| formula | space group | system | functional | remark | result |
|---|---|---|---|---|---|
| stack of MoS2, WS2 and WS2 (bottom to top) in AbA CaC BcB stacking | - | stacking written from the bottom layer up, anion sites capitalized, lattice mismatch fully accommodated by strain | rev-vdW-DF2 | not checked against measurements | in-plane lattice constant 3.168 Å; interlayer binding energy per van der Waals gap 22.48 meV/Å^2; potential step (top vacuum minus bottom vacuum) 159.7 mV; out-of-plane 2D polarization (positive upward) 1.414 pC/m |
| initially bare Si(100), with buckled dimers (p(2×2)), then modified (added Cl: 5.1 per nm²) | - | recoil ejection of Cl from the surface, kick along the outward normal to the Cl atom, which has 1 Cl-Si bond to the surface and is outermost, 1.18 nm² cell at 0 K | r2SCAN | Bader's method divides the host's own bonds unreliably | pre-recoil average Bader net charge of the silicon atoms bonded to it 0.70 e |
| low-cristobalite SiO2(101) carrying 4.9 single (Q³) SiOH groups per 100 Å² | - | reaction O-H* + AlMe2(OiPr) → O-AlMe2* + iPrOH (first ligand exchange), 1.63 nm² surface cell | r2SCAN+rVV10 | - | TS bond length of the new H-O bond 1.13 Å; TS bond length of the new Al-O bond 1.86 Å; TS bond length of the scissile O-H bond 1.32 Å; TS bond length of the scissile Al-O bond 1.89 Å; TS imaginary frequency (lower bound) 342 cm^-1 |
| beta-silicon nitride | - | H–vacancy defect pair (H(i)–V(N)), charge -1, spin 1/2, on the N site with 3 Si at a mean 1.74 Å, about C1 symmetry, nucleus: N with 3 Si at 1.71 to 1.77 Å, 3.91 Å from the atom with the most spin | HSE06 | this charge is never the stable one | local p-channel spin population (PAW-sphere projection) 0.023 electrons |
| In2O3 in the amorphous phase | - | O atom (bonded to 3 In; 2.49 Å from the defect) at interstitial H (charge -1; as a hydroxyl; nearest metals In at 2.5 Å, In at 2.5 Å, In at 2.6 Å, In at 2.8 Å and In at 2.8 Å) | r2SCAN | such values missed their lab check; a learned potential made the glass; it may ionize in a larger cell; metals trap two of the electrons, and in HSE06 such forms are almost never as stable as charge +1; includes a lasting rearrangement of the glass | NQCC C_Q for ¹⁷O 3.68 MHz; η_Q 0.28 |
| anatase TiO2 with 4 Y for Ti and 2 O vacancies in 8 formula units | - | lowest arrangement found, stress-free, space group C2/c, the ideal anatase cell's axes a ≤ b, single domain at 0 K and fixed strain | PBEsol | the same calculation in r2SCAN+rVV10 missed its lab check; the anatase cell is probably only metastable; the anatase cell is partly reconstructed | Tr(ε_static)/3 15.4; static dielectric constant along a 11.2; total (electronic + ionic) dielectric constant along b 19.0; static permittivity ε_c 16.1 |
| hydroxylated monoclinic HfO2(-111), with 2.3 terminal OH and 2.3 bridging OH per nm² | - | O atom (in HHfI2O; bonded to H and Hf, and to Hf of the surface) of the adsorbed product of the step O-HfI3* + H2O → O-HfI2(OH)* + HI (earlier: HfI4 binds at O-H and loses I as HI), coverage 0.76 per nm² | HSE06 ΔSCF on r2SCAN+rVV10 geometries | not checked against measurements; the product may have lower forms | O 1s binding energy shift relative to O bonded to 2 H in gas-phase H2O -2.98 eV |
| wurtzite GaN | P63mc | Pt on Ga's site, net spin 2 μB at charge -1 and 1 μB at charge -2 | HISS | the carrier changes its orbital on the way; such barriers missed their lab check, and real ones can be far lower | classical barrier for electron capture at charge state -1 (configuration-coordinate diagram) 0.02 eV; nonradiative electron capture barrier in the Marcus approximation, charge state -1 before capture 0.02 eV; Marcus barrier for hole capture in charge state -2 2.15 eV |
| amorphous InGaZnO_x (In/Ga/Zn molar ratio 1/1/4) | - | O atom (neighbours Ga at 1.89 Å (which has 5 O), Zn at 2.04 Å (4 O), Ga at 2.08 Å (5 O), In at 2.25 Å (5 O); H at 2.21 Å; 2.21 Å from the defect) at interstitial H (charge 0; as H on metal; nearest metals Zn at 1.8 Å, Zn at 2.1 Å, Ga at 2.4 Å, Zn at 2.4 Å and Zn at 2.9 Å) | r2SCAN | a learned potential made the glass; this form is never the stable one in HSE06 | ¹⁷O isotropic hfcc -30.2 MHz; smallest-magnitude ¹⁷O A-tensor principal component -11.9 MHz; ¹⁷O hyperfine tensor eigenvalue of second-largest magnitude -12.0 MHz; principal ¹⁷O HFCC (largest in magnitude) -66.8 MHz |
| wurtzite AlN | P63mc | C on N's site next to a vacancy of N, in the lowest form on its migration path | PBEsol | a rival form or path lies close; not checked against measurements | P_min (q = 0), lowest principal value of the elastic dipole tensor P_ij (P > 0 for expansion) 0.8 eV; P_2 (q = 0), elastic dipole tensor eigenvalue with P_1 ≤ P_2 ≤ P_3 (positive for expansion) 3.6 eV; largest principal value of the elastic dipole tensor in charge state 0 (positive for lattice expansion) 5.0 eV |
| planar-constrained hexagonal h-GaN with 16.7% of the cations replaced by Ca and 16.7% by Ti | - | no applied stress, one SQS realization with cell contents Ga32Ca8Ti8N48 | r2SCAN+rVV10 | not checked against measurements | relative energy with respect to the wurtzite phase 270.2 meV per formula unit |
| the asymmetric 61.9° grain boundary (1 -5 5)/(-7 -1 1) (Σ17) in fluorite NiSi2 | - | - | PBEsol | not checked against measurements | GB energy 0.78 J m⁻² |